Simulation summary

the gas-phase dissociative electron attachment e⁻ + CFBr2 → CFBr⁻ + Br
functional: ωB97M-V//ωB97X-D3(BJ)
remark: not checked against measurements
thermochemical threshold energy at 0 K: 0.54 eV

gaseous RhBr4, name: rhodium tetrabromide
functional: ωB97M-V//ωB97X-D3(BJ)
remark: not checked against measurements; spin-contaminated
vertical ionization energy: 9.72 eV